First-principles data

When Ta₄VRu₃ (space group #47) is calculated with r²SCAN, the first-neighbor distance r(Ta–V) is 2.66 Å and the first-neighbor distance r(Ta–Ru) is 2.69 Å.

When Na2SrZrCl8 (space group P2/m) is calculated with r2SCAN+rVV10, the first-neighbor distance r(Zr–Cl) is 2.47 Å, the first-neighbor distance r(Na–Cl) is 2.67 Å and the first-neighbor distance r(Sr–Cl) is 2.75 Å.

We ran r²SCAN on TbPtP (space group #187) and found that its first-neighbor distance r(Pt–P) is 2.37 Å and its first-neighbor distance r(Tb–Pt) is 3.08 Å.

When Hf₂NiCu₃Ga₂ (space group #156) is calculated with r²SCAN, the first-neighbor distance r(Ni–Ga) is 2.45 Å, the first-neighbor distance r(Cu–Ga) is 2.48 Å, the first-neighbor distance r(Hf–Ni) is 2.62 Å and the first-neighbor distance r(Hf–Cu) is 2.64 Å.

When Fe₂Co (space group #12) is calculated with r²SCAN, the first-neighbor distance r(Fe–Co) is 2.44 Å.

We ran r²SCAN on Ho₃Si₃O₁₀F (space group #14) and found that its first-neighbor distance r(Si–O) is 1.61 Å, its first-neighbor distance r(Ho–O) is 2.21 Å and its first-neighbor distance r(Ho–F) is 2.22 Å.

When Mg2Zn3Ge (space group R-3m) is calculated with r²SCAN, the Zn–Zn nearest-neighbor distance is 2.52 Å, the first-neighbor distance r(Zn–Ge) is 2.76 Å and the first-neighbor distance r(Mg–Zn) is 2.98 Å.

We ran r²SCAN on BaCa₂PtO₅ (space group #71) and found that its first-neighbor distance r(Pt–O) is 1.96 Å, its first-neighbor distance r(Ca–O) is 2.28 Å and its first-neighbor distance r(Ba–O) is 2.90 Å.

We ran r²SCAN on CaMgAu (space group #62) and found that its first-neighbor distance r(Mg–Au) is 2.81 Å and its first-neighbor distance r(Ca–Au) is 3.13 Å.

When BaHf4S8 (space group R-3m) is calculated with r2SCAN+rVV10, the first-neighbor distance r(Hf–S) is 2.54 Å and the first-neighbor distance r(Ba–S) is 3.09 Å.

We ran r²SCAN on SmTiGe (space group #139) and found that its first-neighbor distance r(Ti–Ge) is 2.78 Å and its first-neighbor distance r(Sm–Ge) is 3.03 Å.

We ran r²SCAN on PrAuIn (space group #189) and found that its first-neighbor distance r(Au–In) is 2.87 Å and its first-neighbor distance r(Pr–Au) is 3.17 Å.

When Sc₂RhZn₃ (space group #166) is calculated with r²SCAN, the Zn–Zn nearest-neighbor distance is 2.55 Å, the first-neighbor distance r(Rh–Zn) is 2.62 Å and the first-neighbor distance r(Sc–Rh) is 2.99 Å.

When CaAu₄Al (space group #63) is calculated with r²SCAN, the first-neighbor distance r(Au–Al) is 2.50 Å, the Au–Au nearest-neighbor distance is 2.79 Å and the first-neighbor distance r(Ca–Au) is 3.02 Å.

When AgCo₃Pd₂Se₈ (space group #160) is calculated with r²SCAN, the first-neighbor distance r(Co–Se) is 2.36 Å, the first-neighbor distance r(Pd–Se) is 2.47 Å and the first-neighbor distance r(Ag–Se) is 2.50 Å.

We ran r²SCAN on platinum (space group #194) and found that its Pt–Pt nearest-neighbor distance is 2.76 Å.